DFT results

Calculations on BCl₃* on rutile SnO₂(110) fluorinated with 4.7 on-top and 4.7 bridging F per nm² (coverage 0.78 per nm², reacted: split into BFCl2 (with F from the surface, unbound) and Cl (on Sn), 1 B-Cl bond opened) with rev-vdW-DF2//r²SCAN+rVV10 (remark: not checked against measurements; depends on the slab's thickness; other products may be lower) yield an adsorption energy of the reacted state relative to the gas-phase molecule (negative if exothermic) of -1.10 eV. With PBEsol, we obtain for tetragonal P42/nmc ZrO₂ co-doped with Y on 12.5% of cation sites and F on 6.25% of anion sites (stress-free, one quasi-random Zr28Y4O60F4 cell) (remark: the same calculation in r2SCAN+rVV10 missed its lab check; the tetragonal cell is distorted, and is tetragonal only on average) a tr(ε^S)/3 (static, relative) of 49.0, a minimum principal value of the static relative permittivity tensor at fixed strain of 21.9, a median principal value of the static relative permittivity tensor, constant strain of 51.0 and a highest principal static k value at fixed strain of 74.2. Calculations on an isolated slab with 6 metal-atom layers built from bulk P21/c Hf₀.₅Zr₀.₅O₂ in the (010) orientation (Hf and Zr in alternate planes, bare) with r²SCAN+rVV10 (remark: this method missed its lab check) yield an interlayer relaxation between cation layers 1 and 2 relative to the bulk (numbered from the surface, averaged over both faces) of -8.1 %, an interlayer relaxation between cation layers 2 and 3 relative to the bulk (numbered from the surface, averaged over both faces) of 1.9 % and an interlayer relaxation between cation layers 3 and 4 relative to the bulk (numbered from the surface, averaged over both faces) of -0.7 %. Calculations on the gas-phase dissociative electron attachment e⁻ + InHMe2 → InHMe⁻ + CH3 with ωB97M-V//ωB97X-D3(BJ) (remark: not checked against measurements) yield a reaction threshold energy from thermochemistry at 0 K of 1.49 eV. Calculations on Ag on Ga's site in InGaZnO4 [P2/m] (Ga and Zn ordered in rows, charge -1, spin 1/2, about Cs symmetry, nucleus: Zn with 5 O at 2.00 to 2.13 Å, 3.12 Å from the atom with the most spin, mean of 2 alike) with HSE06 yield an eQV_zz/h (⁶⁷Zn) of -10.4 MHz, an electric field gradient asymmetry parameter of 0.62, a net spin within the atom's Voronoi cell of -0.002 electrons, a net s-electron spin within the atom's projector augmented-wave sphere of -0.001 electrons and a PAW-sphere p spin population of the atom of -0.001 electrons. Calculations on the gas-phase dissociative electron attachment e⁻ + MoCpMe → MoMe⁻ + Cp with B2GP-PLYP-D3(BJ)//ωB97X-D3(BJ) (remark: not checked against measurements; spin-contaminated) yield a reaction threshold energy from thermochemistry at 0 K of 3.09 eV. Calculations on H2 adsorbed on amorphous HfO2 with 6.7 OH per nm², carrying the product of O-H* + Ru(EtCp)2 → O-Ru(EtCp)* + EtCpH (1.19 nm² cell) with r²SCAN+rVV10 (remark: not checked against measurements; one patch of a glass that a learned potential made; the adsorbed molecule has a nearly broken bond; the reference surface relaxed to a lower form) yield a molecular E_ads, negative for exothermic adsorption of -0.27 eV. Calculations on the elementary step CoHCl* + H* → CoCl* + H₂* on Al/Co-terminated CoAl(110) with rev-vdW-DF2 (remark: this method missed its lab check; the program warned about an electronic state; only an estimate, as no saddle converged; the top lies below the separated reactants or products) yield an energy barrier measured from the isolated adsorbed reactants of 1.09 eV. Calculations on InP [F-43m] (under a constant hydrostatic pressure of 4 GPa, in tension along [100], other stresses relaxed, stress and strain counted from the hydrostatic state) with r2SCAN yield an In-P bond length (most elongated bond of this type) under a tensile strain of 0% of 2.513 Å, an In-P bond length (most elongated bond of this type) under a tensile strain of 1% of 2.515 Å, an In-P bond length (most elongated bond of this type) under a tensile strain of 2.5% of 2.519 Å, an In-P bond length (most elongated bond of this type) under a tensile strain of 5% of 2.526 Å, an In-P bond length (most elongated bond of this type) under a tensile strain of 7.5% of 2.534 Å and an In-P bond length (most elongated bond of this type) under a tensile strain of 10% of 2.544 Å. With LDA, we obtain for the polar Pca2₁ phase of Hf₀.₅Zr₀.₅O₂ with 6.25 cat.% Gd and compensating vacancies on 1.56% of O sites ((001) film at -1% biaxial strain, one quasi-random Hf15Zr15Gd2O63 cell, uniform polarization reversal with the polar and spacer layers swapping roles) (remark: the same calculation in r2SCAN+rVV10 missed its lab check; real films switch at far lower fields) a theoretical intrinsic coercivity from the steepest slope of the polarization-reversal path, forward of 9.7 MV/cm and a homogeneous-switching coercive field from the path's steepest slope, backward of 6.3 MV/cm. With RPBE-D3//r²SCAN+rVV10, we obtain for iPrOH adsorbed on amorphous Al2O3 with 7.2 F per nm² (coverage 0.90 per nm², intact) (remark: not checked against measurements; one small patch, and a learned potential made the glass; the surface is metastable, as it has a lower form) an Ead (negative values indicate attraction to the surface) of -1.54 eV. With LDA, we obtain for Ca-doped rock-salt MgO (1 Ca replacing Mg in 16 formula units) (stress-free, space group Im-3m, pseudocubic axes a ≤ b ≤ c, single domain at 0 K and fixed strain) (remark: the same calculation in r2SCAN+rVV10 missed its lab check; r2SCAN+rVV10 misses the rise in permittivity seen in real (Be,Mg)O films) an orientationally averaged static dielectric constant of 10.3, a total (electronic + ionic) dielectric constant along a of 10.3, a static εr along b of 10.3 and a static εr along c of 10.3. With a collision-limit estimate on CCSD(T)//PBE0-D3(BJ), we obtain for the gas-phase reaction ZrCl3(Me-amd) → ZrCl3 + Me-amd (Me-amd: N,N'-dimethylacetamidinato) (remark: not checked against measurements; the program warned about an electronic state) a log₁₀ of the upper-bound high-pressure-limit rate coefficient in s⁻¹ at 200 °C of -34.6, a log₁₀ of the upper-bound high-pressure-limit rate coefficient in s⁻¹ at 300 °C of -25.3 and a log₁₀ of the upper-bound high-pressure-limit rate coefficient in s⁻¹ at 400 °C of -18.7. Calculations on the reaction CH3C(CH)CC(CH)CH3* → CH3C(C)CC(CH)CH3* + H* on Ru(10-11) with rev-vdW-DF2 (remark: not checked against measurements) yield an energy change of the surface reaction, each species adsorbed on its own of -0.30 eV. Calculations on the gas-phase dissociation [LiBr]2 → LiBr + LiBr with PBE0-D3(BJ)//ωB97X-D3(BJ) (remark: not checked against measurements) yield a BDE(0 K) of 2.09 eV. With r²SCAN-D4/SMD//B3LYP-D4, we obtain for the HF-mediated hydrolysis of the Si–F bond on halogen-etched silicon in aqueous media (cluster model: Si(SiH₃)₃–F) (3 further explicit waters, etchant at 1 mol/L, an alternative to the lowest path found, direct path with no adduct) (remark: this method missed its lab check) an overall free-energy barrier ΔG‡ (25 °C, largest climb from the reactants or any earlier minimum) of 70.9 kJ mol⁻¹. Calculations on bis(tert-butylimido)bis(dimethylamido)molybdenum adsorbed on a full inhibitor layer of acetylacetone (enol) (bound by Hacac + NH2* → C5H7O2* + NH3; 3.4 per nm²) on amorphous Si3N4 with 4.3 NH2 and 4.3 NH per nm² (1.16 nm² cell, gas at 10 Pa) with transition-state theory on HSE06-D3(BJ)//r²SCAN+rVV10 (remark: not checked against measurements; crowded by its periodic images; one patch of a glass that a learned potential made; the slab has a lower form; with estimated vibrations) yield a log10(equilibrium coverage) of the molecularly adsorbed species at 250 °C, as a fraction of sites and with reactions neglected of -8.1. Calculations on interstitial O in a stack of monoclinic HfO2(010) between Mo(110) electrodes with 5.6 more O per nm² (3.8 Å from the electrode's outer plane at interface 1, in the monoclinic HfO2, 9.4×10¹³ per cm²) with LAK (remark: one site in one model; the defect moves or rebonds away from this site) yield a change in the electrode's Bader electron count caused by the defect of -1.00 and a net Bader charge of the O atom of -1.37 e. Calculations on the gas-phase dissociative electron attachment e⁻ + Al(MeCp)Me2 → Al(MeCp)Me + CH3⁻ with r²SCAN-D4//ωB97X-D3(BJ) (remark: not checked against measurements) yield a reaction threshold energy from thermochemistry at 0 K of 3.15 eV. Calculations on the removal of one surface atom as GeF(g) on initially bare Ge(100), with buckled dimers (p(2×2)), after adsorbing 7.8 F per nm² (1.28 nm² cell) with r²SCAN+rVV10 (remark: not checked against measurements; a rebuilt layer, which a real surface needn't reach; an upper bound) yield an energy of removal at the most favourable site found, using surface ligands where any are needed of 4.04 eV. Calculations on the reaction Ga* + 3 F* + SiH4(g) → Ga vacancy + GaHF2(g) + SiH3F(g) at a top Ga atom (originally bonded to 3 F and 2 O) on fluorinated β-phase Ga₂O₃(010) with 11.6 F per square nanometre (1.37 nm² cell) with rev-vdW-DF2//r²SCAN+rVV10 (remark: r2SCAN+rVV10 missed its lab check on which materials etch; the surface is metastable, as it has a lower form) yield an overall energy of reaction per atom etched of 3.14 eV. Calculations on an O atom (bonded to 1 Ga and 3 Zn; 3.78 Å from the defect) at interstitial H (charge -1; as H on metal; nearest metals Ga at 1.6 Å, Zn at 2.1 Å, In at 2.7 Å, Zn at 3.2 Å and Ga at 3.3 Å) in amorphous In-Ga-Zn-O (In:Ga:Zn = 1:3:6) with r2SCAN (remark: such values missed their lab check; a learned potential made the glass; usually not the lowest form at this charge; includes a lasting rearrangement of the glass) yield a ¹⁷O C_Q of 3.51 MHz and a quadrupolar asymmetry parameter ηQ of 0.29. With PBEsol on r²SCAN geometries, we obtain for an Ag substitutional on Ni (Ag_{Ni}) in cubic nickel monoaluminide [Pm3̄m, No. 221] (remark: not checked against measurements) a dissolution energy of Ag with elemental bulk Ag and Ni as reference states of 1.63 eV. Calculations on lutetium-doped wurtzite AlN (33.3% of cation sites) ((0001) film at +2% biaxial strain, one quasi-random Al32Lu16N48 cell, uniform polarization reversal through the layered hexagonal structure) with LDA (remark: the same calculation in r2SCAN+rVV10 missed its lab check; real films switch at far lower fields) yield a theoretical intrinsic coercivity from the steepest slope of the polarization-reversal path, forward of 17.6 MV/cm and a homogeneous-switching coercive field from the path's steepest slope, backward of 17.6 MV/cm.